First-principles data

With r²SCAN+U, we obtain for Ra2MoF8 (C2/m, monoclinic) a sizes of spin moments (with spin-orbit coupling, Mo) of 1.08 μB and a net spin moment (with spin-orbit coupling) of 2.00 μB per formula unit. Calculations on Fe2IrB (Cmcm, orthorhombic) with r²SCAN yield a sizes of spin moments (with spin-orbit coupling, Fe) of 2.63 μB, a sizes of spin moments (with spin-orbit coupling, Ir) of 0.43 μB, a sizes of spin moments (with spin-orbit coupling, B) of 0.15 μB and a net spin moment (with spin-orbit coupling) of 5.58 μB per formula unit. With r²SCAN+U, we obtain for CuFeIrO6 (P-31c, trigonal) a sizes of spin moments (with spin-orbit coupling, Cu) of 0.67 μB, a sizes of spin moments (with spin-orbit coupling, Fe) of 3.76 μB, a sizes of spin moments (with spin-orbit coupling, Ir) of 0.62 μB, a sizes of spin moments (with spin-orbit coupling, O) of 0.14 μB and a net spin moment (with spin-orbit coupling) of 5.24 μB per formula unit. With r²SCAN+U, we obtain for InVSbO6 (C2/c, monoclinic) a sizes of spin moments (with spin-orbit coupling, V) of 0.81 μB and a net spin moment (with spin-orbit coupling) of 1.00 μB per formula unit. Calculations on RbPdUS3 (Cmcm, orthorhombic) with r²SCAN+rVV10 yield a sizes of spin moments (with spin-orbit coupling, U) of 1.26 μB. Calculations on BiMoF6 (R-3, rhombohedral) with r²SCAN+U yield a sizes of spin moments (with spin-orbit coupling, Mo) of 1.76 μB and a net spin moment (with spin-orbit coupling) of 2.99 μB per formula unit. With r²SCAN+U, we obtain for NaAg2UCl8 (P-1, triclinic) a sizes of spin moments (with spin-orbit coupling, U) of 1.05 μB and a net spin moment (with spin-orbit coupling) of 0.93 μB per formula unit. With r²SCAN, we obtain for Ti4Zn3Sn (Pmma, orthorhombic) a sizes of spin moments (with spin-orbit coupling, Ti) of 0.77 μB. With r²SCAN+U, we obtain for CuCr2WO8 (Cmmm, orthorhombic) a sizes of spin moments (with spin-orbit coupling, Cu) of 0.90 μB, a sizes of spin moments (with spin-orbit coupling, Cr) of 2.00 μB and a net spin moment (with spin-orbit coupling) of 3.00 μB per formula unit. Calculations on ScPuF6 (Fm-3m, cubic) with r²SCAN+U yield a sizes of spin moments (with spin-orbit coupling, Pu) of 4.24 μB and a net spin moment (with spin-orbit coupling) of 4.85 μB per formula unit. Calculations on Na2CrNpO6 (P2_1/c, monoclinic) with r²SCAN yield a sizes of spin moments (with spin-orbit coupling, Cr) of 1.63 μB, a sizes of spin moments (with spin-orbit coupling, Np) of 1.00 μB and a net spin moment (with spin-orbit coupling) of 2.94 μB per formula unit. With r²SCAN, we obtain for Sr2CdPtO6 (P21/c) a sizes of spin moments (with spin-orbit coupling, Pt) of 0.47 μB, a sizes of spin moments (with spin-orbit coupling, O) of 0.14 μB and a net spin moment (with spin-orbit coupling) of 1.55 μB per formula unit. With r²SCAN+rVV10, we obtain for K2U2HfS6 (C2/m, monoclinic) a sizes of spin moments (with spin-orbit coupling, U) of 2.30 μB and a net spin moment (with spin-orbit coupling) of 5.77 μB per formula unit. With r²SCAN+rVV10, we obtain for Tl2AlCr2Te6 (C2/m) a sizes of spin moments (with spin-orbit coupling, Cr) of 3.14 μB and a net spin moment (with spin-orbit coupling) of 5.81 μB per formula unit. Calculations on PuGa (Immm, orthorhombic) with r²SCAN yield a sizes of spin moments (with spin-orbit coupling, Pu) of 4.90 μB and a net spin moment (with spin-orbit coupling) of 5.27 μB per formula unit. Calculations on CrPdPt4 (Pmmm) with r²SCAN yield a sizes of spin moments (with spin-orbit coupling, Cr) of 3.00 μB. Calculations on Rh2IrO6 (P4_2/mnm, tetragonal) with r²SCAN yield a sizes of spin moments (with spin-orbit coupling, Ir) of 0.00 μB and a net spin moment (with spin-orbit coupling) of 0.00 μB per formula unit. With r²SCAN+U, we obtain for Pb2MnAlO2(BO3)2 (P2_1/c, monoclinic) a sizes of spin moments (with spin-orbit coupling, Mn) of 3.30 μB and a net spin moment (with spin-orbit coupling) of 4.00 μB per formula unit. Calculations on CoTi3Te6 (R-3, rhombohedral) with r²SCAN yield a sizes of spin moments (with spin-orbit coupling, Ti) of 0.39 μB and a net spin moment (with spin-orbit coupling) of 1.02 μB per formula unit. Calculations on Bi2CoSbO8 (Cmmm, orthorhombic) with r²SCAN+U yield a sizes of spin moments (with spin-orbit coupling, Co) of 2.57 μB. With r²SCAN, we obtain for CaCoAuP (P4/nmm, tetragonal) a sizes of spin moments (with spin-orbit coupling, Co) of 0.65 μB. With r²SCAN+rVV10, we obtain for TlCuRhCl6 (C2, monoclinic) a sizes of spin moments (with spin-orbit coupling, Cu) of 0.57 μB and a net spin moment (with spin-orbit coupling) of 1.00 μB per formula unit. Calculations on Tl3Pu2TiS6 (C2/m, monoclinic) with r²SCAN yield a sizes of spin moments (with spin-orbit coupling, Pu) of 4.54 μB, a sizes of spin moments (with spin-orbit coupling, Ti) of 0.80 μB and a net spin moment (with spin-orbit coupling) of 10.68 μB per formula unit. With r²SCAN+rVV10, we obtain for EuMg2Sb2 (P-3m1) a sizes of spin moments (with spin-orbit coupling, Eu) of 6.88 μB.